Calculated properties

BrCsI2Sn (#62); r2SCAN+rVV10; enthalpy of formation -1.15 eV per atom
sodium niobium boride Na2Nb3B12 (#166); GGA-PBE; bulk modulus B 157 GPa